Ga8Cd8P8OS7 (space group P1) was studied in r2SCANh, where its theoretical band gap with spin-orbit coupling equals 1.95 eV, its density equals 4.63 g/cm³ and its energy above competing phases equals 59 meV/atom.
Within r2SCANh, Be7MgGe8As4P12 (space group P1) is found to have a theoretical band gap with spin-orbit coupling of 1.55 eV, a density of 3.76 g/cm³ and an energy above competing phases of 32 meV/atom.
Mg26PbSe27 (space group Fm-3m) was studied in r2SCANh, where its theoretical band gap with spin-orbit coupling equals 2.95 eV, its density equals 4.40 g/cm³ and its energy above competing phases equals 24 meV/atom.
Within r2SCANh, HfZr7O8Se8 (space group R3) is found to have a theoretical band gap with spin-orbit coupling of 2.85 eV, a density of 6.61 g/cm³ and an energy above competing phases of 46 meV/atom.
Within r2SCANh, Y17GaIr6O36 (space group P1) is found to have a theoretical band gap with spin-orbit coupling of 3.21 eV, a density of 6.82 g/cm³ and an energy above competing phases of 75 meV/atom.
Zn8Ge8Te7SeO48 (space group P312) was studied in r2SCANh, where its theoretical band gap with spin-orbit coupling equals 3.74 eV, its density equals 6.20 g/cm³ and its energy above competing phases equals 22 meV/atom.
Within B3LYP, Hg8Mg7SrO16 (space group C2/m) is found to have a theoretical band gap with spin-orbit coupling of 3.67 eV, a density of 7.52 g/cm³ and an energy above competing phases of 38 meV/atom.
TiSn24Ge7O40 (space group P1) was studied in r2SCANh, where its theoretical band gap with spin-orbit coupling equals 2.39 eV, its density equals 5.66 g/cm³ and its energy above competing phases equals 106 meV/atom.
Within HSEsol, Hg16Be16Te31S (space group C2) is found to have a theoretical band gap with spin-orbit coupling of 1.46 eV, a density of 7.10 g/cm³ and an energy above competing phases of 33 meV/atom.
Ga3BN20O56 (space group I-4) was studied in HSE06+D3, where its theoretical band gap with spin-orbit coupling equals 3.85 eV, its density equals 2.22 g/cm³ and its energy above competing phases equals 0 meV/atom.
Within r2SCANh, LiAg15Al16Se8S24 (space group P1) is found to have a theoretical band gap with spin-orbit coupling of 3.01 eV, a density of 4.10 g/cm³ and an energy above competing phases of 4 meV/atom.
Within HSE06+D3, SnPb23O24 (space group Amm2) is found to have a theoretical band gap with spin-orbit coupling of 1.51 eV, a density of 9.60 g/cm³ and an energy above competing phases of 16 meV/atom.
Mo8TiZr3O32 (space group C2) was studied in r2SCANh, where its theoretical band gap with spin-orbit coupling equals 3.91 eV, its density equals 4.76 g/cm³ and its energy above competing phases equals 23 meV/atom.
Y12Si5S28 (space group P1) was studied in HSE, where its theoretical band gap with spin-orbit coupling equals 2.67 eV. Experiment gives Y6Si2.5S14 (alloy, hexagonal, P63) a band gap of 2.4 eV.
HfPt7Ba8Te8O48 (space group P312) was studied in r2SCANh, where its theoretical band gap with spin-orbit coupling equals 3.47 eV, its density equals 6.63 g/cm³ and its energy above competing phases equals -2 meV/atom.
Al15TlAs16S48 (space group Cm) was studied in HSE, where its theoretical band gap with spin-orbit coupling equals 1.73 eV.